Computed values

## TlAcSe₂O₈ (space group C2/m, monoclinic)
r2SCAN shifted to the HSE06 gap results
refractive index n (λ → ∞): 1.75
ion-clamped dielectric constant: 3.07
index of refraction n for 589 nm light: 1.78
long-wavelength refractive-index anisotropy: 0.064
Δn(589 nm): 0.067
νd: 41

## ScCeRb₂S₄ (space group P2/m, monoclinic)
r2SCAN+rVV10 shifted to the HSE06 gap results
refractive index n (λ → ∞): 2.06
ion-clamped dielectric constant: 4.24
index of refraction n for 589 nm light: 2.13
long-wavelength refractive-index anisotropy: 0.109
Δn(589 nm): 0.138
direct absorption edge (α = 1 μm⁻¹): 2.62 eV

## CoK₂Si₃O₈ (space group P1, triclinic)
r2SCAN+U shifted to the HSE06 gap results
refractive index n (λ → ∞): 1.58
ion-clamped dielectric constant: 2.49
index of refraction n for 589 nm light: 1.59
long-wavelength refractive-index anisotropy: 0.010
Δn(589 nm): 0.010
νd: 58

## SnNaF₅ (space group C2/c, monoclinic)
r2SCAN shifted to the HSE06 gap results
refractive index n (λ → ∞): 1.38
ion-clamped dielectric constant: 1.89
index of refraction n for 589 nm light: 1.38
long-wavelength refractive-index anisotropy: 0.019
Δn(589 nm): 0.020
νd: 82

## Zn6O(BO3)3(OH) (space group R3c)
r2SCAN shifted to the HSE06 gap results
refractive index n (λ → ∞): 1.65
ion-clamped dielectric constant: 2.71
index of refraction n for 589 nm light: 1.67
long-wavelength refractive-index anisotropy: 0.047
Δn(589 nm): 0.049
νd: 52

## C₁₃H₁₅N₅O₂S (space group P-1, triclinic)
r2SCAN+rVV10 shifted to the HSE06 gap results
refractive index n (λ → ∞): 1.80
ion-clamped dielectric constant: 3.22
index of refraction n for 589 nm light: 1.85
long-wavelength refractive-index anisotropy: 0.455
Δn(589 nm): 0.530
νd: 18

## VCoCsF₆ (space group P-1, triclinic)
r2SCAN+U shifted to the HSE06 gap results
refractive index n (λ → ∞): 1.51
ion-clamped dielectric constant: 2.29
index of refraction n for 589 nm light: 1.52
long-wavelength refractive-index anisotropy: 0.032
Δn(589 nm): 0.034
νd: 62

## ordered Rb₀.₅K₀.₅Ti₂P₃O₁₂ (space group R-3, rhombohedral)
r2SCAN shifted to the HSE06 gap results
refractive index n (λ → ∞): 1.82
ion-clamped dielectric constant: 3.32
index of refraction n for 589 nm light: 1.87
long-wavelength refractive-index anisotropy: 0.028
Δn(589 nm): 0.030
νd: 23

## InCa₃As₃ (space group Pnma, orthorhombic)
r2SCAN+rVV10 shifted to the HSE06 gap results
refractive index n (λ → ∞): 3.06
ion-clamped dielectric constant: 9.36
index of refraction n for 589 nm light: 3.67
long-wavelength refractive-index anisotropy: 0.079
Δn(589 nm): 0.232
direct absorption edge (α = 1 μm⁻¹): 1.52 eV

## BaErAgSe3 (space group Cmcm)
r2SCAN+rVV10 shifted to the HSE06 gap results
refractive index n (λ → ∞): 2.57
ion-clamped dielectric constant: 6.59
index of refraction n for 589 nm light: 2.76
long-wavelength refractive-index anisotropy: 0.055
Δn(589 nm): 0.086
direct absorption edge (α = 1 μm⁻¹): 2.48 eV

## MoInO₄ (space group Cmmm, orthorhombic)
r2SCAN+U shifted to the HSE06 gap results
refractive index n (λ → ∞): 2.37
ion-clamped dielectric constant: 5.60
index of refraction n for 589 nm light: 2.61
long-wavelength refractive-index anisotropy: 0.390
Δn(589 nm): 0.584
direct absorption edge (α = 1 μm⁻¹): 2.13 eV

## Sr2LuSbO6 (space group C2/m)
r2SCAN shifted to the HSE06 gap results
refractive index n (λ → ∞): 1.89
ion-clamped dielectric constant: 3.57
index of refraction n for 589 nm light: 1.92
long-wavelength refractive-index anisotropy: 0.017
Δn(589 nm): 0.017
νd: 48

## C₁₄H₈F₆N₂ (space group P2₁/c, monoclinic)
r2SCAN+rVV10 shifted to the HSE06 gap results
refractive index n (λ → ∞): 1.80
ion-clamped dielectric constant: 3.23
index of refraction n for 589 nm light: 1.90
long-wavelength refractive-index anisotropy: 0.240
Δn(589 nm): 0.328
νd: 8.3

## Cr₂AgK₃O₈ (space group P-3m1, trigonal)
r2SCAN shifted to the HSE06 gap results
refractive index n (λ → ∞): 2.00
ion-clamped dielectric constant: 3.99
index of refraction n for 589 nm light: 2.08
long-wavelength refractive-index anisotropy: 0.009
Δn(589 nm): 0.002
νd: 15

## CaLa2CoO6 (space group P-1)
r2SCAN+U shifted to the HSE06 gap results
refractive index n (λ → ∞): 2.26
ion-clamped dielectric constant: 5.13
index of refraction n for 589 nm light: 2.38
long-wavelength refractive-index anisotropy: 0.054
Δn(589 nm): 0.060
νd: 13

## CoCs₂Cl₄ (space group Pnma, orthorhombic)
r2SCAN+U+rVV10 shifted to the HSE06 gap results
refractive index n (λ → ∞): 1.66
ion-clamped dielectric constant: 2.75
index of refraction n for 589 nm light: 1.68
long-wavelength refractive-index anisotropy: 0.011
Δn(589 nm): 0.012
νd: 43
measured: refractive index 1.584 (greatest principal value)